[DFT (LDA)] InSb3Se3Te3 (space group Cm) (remark: doubtful: it includes the strain energy of another functional's geometry): formation energy = -0.15 eV per atom
[PBE0@PBE] CdTe4Zn3 (space group P3m1), +2.4% (0001) biaxial strain: calculated band gap = 2.45 eV
[DFT (PBE)] As2In5PSb2 (space group R3m): formation energy = -0.16 eV per atom
[DFT (PBEsol)] SnPtS2Se2, sheet, +2% uniaxial strain in its plane, at right angles to a shortest lattice vector: electron effective mass = 0.46 electron masses